Computed values

At the PET-OMat-S (machine-learned potential) level, SrHg2Sn2 (space group P21/m) shows a bulk modulus B$_0$ of 39 GPa. At the r2SCAN level, WRu8 (space group I4/mmm) shows a bulk modulus B$_0$ of 331 GPa. According to LDA, MnFeNi4Ga2 (space group P4/mmm) has a bulk modulus B$_0$ of 209 GPa. At the PBEsol level, MgZnSe2 (space group P-6m2) shows a bulk modulus B$_0$ of 57 GPa. At the PBEsol level, TaMnPd6 (space group P4/mmm) shows a bulk modulus B$_0$ of 207 GPa. According to PET-OMat-S (machine-learned potential), PtNi7Si8 (space group Cm) has a bulk modulus B$_0$ of 166 GPa. At the PBEsol level, MnFe4Co2Ni (space group I4/mmm) shows a bulk modulus B$_0$ of 199 GPa. At the SevenNet-l3i5 (machine-learned potential) level, Pt4AuZn3 (space group I4/mmm) shows a bulk modulus B$_0$ of 193 GPa.